Computed values

HSE06 predicts that C₄H₁₂Cl₄Se₂Te in P2₁/c, No. 14 has a calculated Eg (direct) of 2.36 eV, a calculated SOC-corrected band gap of 2.14 eV and a calculated direct band gap with SOC of 2.14 eV.
r²SCAN predicts that LaMnNi₄ in P6̄m2, No. 187 has a calculated band gap of 0.00 eV.
r2SCAN shifted to the HSE06 gap gives RbOsNbO6 in Cm a refractive index along the b axis at 589 nm of 2.58, a refractive index nearly perpendicular to (100) at a wavelength of 589 nm of 2.61 and a refractive index at 4° from [001] at a wavelength of 589 nm of 5.60.
r2SCAN+U+rVV10 gives CrF₆Ge₂ in C2/c, No. 15 a magnitude of e²qQ/h at the Ge site of 92.9 MHz and a highest Ge NQR frequency of 15.0 MHz.
r²SCAN gives As₃CZr₅ in P6₃/mcm, No. 193 a g(EF) of 0.56 per eV per atom.
r2SCAN with spin–orbit coupling predicts that CsCuO in Cmcm, No. 63 has a r²SCAN energy gap with spin-orbit interaction of 1.25 eV.
r2SCAN with spin–orbit coupling gives C12H18Cl4N2 in P-1 a valence-band spin-splitting energy of 0.00 meV, a valence-band spin-splitting coefficient α of 0.00 eV Å, a spin-splitting energy ΔE (CB) of 0.00 meV and a coefficient α of the linear-in-k spin splitting in the conduction band of 0.00 eV Å.
r2SCAN with spin–orbit coupling predicts that Na₂Pb₃Se₆Th in C2/m, No. 12 has a r²SCAN energy gap with spin-orbit interaction of 1.62 eV.
r²SCAN gives AuIr₂Sn₄ in R3̄m, No. 166 an imaginary part of the dielectric constant due to interband transitions at 3 eV of 13 and an imaginary part of the dielectric constant due to interband transitions at 5 eV of 8.4.
r²SCAN gives BaCu₅GaP₂ in P4/mmm, No. 123 a position of the reflectivity dip of 420 nm and a reflectivity at the dip wavelength of 36 %.
r2SCAN+U+rVV10 predicts that Cl₈CsMn₂Pb in P3̄, No. 147 has a magnetic moment per atom of 0.75 Bohr magnetons per atom.
r2SCAN+U predicts that CoCs₃O₄ in Pnma, No. 62 has a magnetic moment per atom of 0.50 Bohr magnetons per atom.